Calculated properties

At the LAK on r2SCAN geometries level, an O atom (bonded to 2 In and 1 Zn; 2.89 Å from the defect) at interstitial H (charge -1; as H on metal; nearest metals Ga at 1.7 Å, Zn at 1.7 Å, Zn at 3.4 Å, In at 3.6 Å and Zn at 3.6 Å) in InGaZnO₄ in a low-density amorphous state at 4.75 g/cm³ (remark: such values missed their lab check; a learned potential made the glass; usually not the lowest form at this charge) shows a quadrupole coupling C_Q of ¹⁷O of 3.23 MHz.